Computed values

At the GGA-PBEsol level, α-PbO2-type stannic oxide (space group Pbcn, #60) (remark: without LO-TO splitting) shows a top zone-centre optical mode of 713 cm⁻¹. Experiment gives SnO2 (rutile, P42/mnm) a highest zone-centre phonon of 782 cm⁻¹ (single crystal, B2g, Raman active).